Computed values

DFT-r2SCAN run on Cu in Fm-3m, ordered alloy with Hf on 1 of 16 Cu sites, Cu15Hf (neutral, Im-3m), loaded in tension along [110] with the transverse and shear stresses relaxed finished: separation of the neighboring copper atoms pulled apart most under tensile loading to 0% strain = 2.517 angstrom, separation of the neighboring copper atoms pulled apart most under tensile loading to 1% strain = 2.549 angstrom, separation of the neighboring copper atoms pulled apart most under tensile loading to 2.5% strain = 2.599 angstrom, separation of the neighboring copper atoms pulled apart most under tensile loading to 3.8% strain = 2.641 angstrom, separation of the neighboring copper atoms pulled apart most under tensile loading to 4.4% strain = 2.662 angstrom, separation of the neighboring copper atoms pulled apart most under tensile loading to 5% strain = 2.684 angstrom